Pr5Ru3Al2 (space group I213) / r2SCAN meta-GGA / average Bader charge of Pr: 1.14 e / average Bader charge of Ru: -2.39 e / average Bader charge of Al: 0.72 e
BrCu-IV (space group P4/nmm) / r2SCAN+rVV10 / E_above_hull: 50 meV per atom / atomization energy per atom: 3.11 eV/atom / density ρ: 5.58 g/cc [observed: BrCu (F-43m): cohesive energy = 2.9 eV per atom; BrCu (γ, F-43m): density = 5.137 g/cm³ (289 K, pycnometry)]